Formula; Symmetry; Case; Theory; Remark; Result
Hf4Co2Ni2SiGe7; Cm; -; SevenNet-l3i5 (machine-learned potential); -; "vt (polycrystal) 1.420 km s⁻¹; Debye characteristic temperature from elastic data 191.7 K"
Cr2Rh5; -; slab model of the (001) surface, about 10 Å thick ({11-23} on the underlying hexagonal axes); PBEsol; -; "density of states within about 0.2 eV of the Fermi energy 1.254 states/eV per atom; near-EF spin polarization 10.51 %; largest on-site spin moment 2.280 Bohr magnetons"
triclinic KH4MnO2Cl3; P-1; -; r2SCAN; -; largest on-site spin moment 4.404 Bohr magnetons
trigonal NaPdO6I; P312; -; MACE-MPA-0 (machine-learned potential); -; enthalpy of formation -0.81 eV per atom
orthorhombic ScSbTe; Pnma; (0 0 1)-oriented surface, 14.5 Å film; HSEsol; doubtful: this k-mesh is coarse for a metal; electron affinity (EA) 4.32 eV
monoclinic In8Si3GeO4; C2; -; r2SCAN; doubtful: the average over energy may be far from the value at the Fermi level itself, and can even change the other way; density of states within about 0.4 eV of the Fermi energy 0.123 states/eV per atom
rhombohedral Zr3Ag3S8; R-3m; In_Ag (6-fold site), 1 in 6; HSE06; -; density of states within about 0.4 eV of the Fermi energy 0.003 states/eV per atom
monoclinic In7N2P3As2; Cm; -; HSE06; -; enthalpy of formation -0.11 eV per atom
orthorhombic LaRu2AlO6; Pmn21; Hf_La, 1 in 4; PBEsol; -; "unit cell dimension a 7.542 Å; lattice constant b 5.517 Å; c 5.120 Å; average distance from the dopant site to its 8 nearest neighbors 2.293 Å; relative change in volume per atom -1.147 %"
tetragonal InAlSb2; P-4m2; V_In^0, 32-atom cell; r2SCAN; -; "average nearest-neighbor outward relaxation at the defect site -0.384 Å; greatest distance moved by any host atom 0.395 Å"
orthorhombic Co3Pt2Cu3; Pmmm; Co_Cu^0 (next to 4 Co, 4 Cu and 4 Pt), 32-atom cell, from the pure elements; PET-OMat-S (machine-learned potential); -; formation energy E_f -0.01 eV
Cu8Ge; I4/mmm; -; mBEEF; -; density of states within about 0.2 eV of the Fermi energy 0.275 states/eV per atom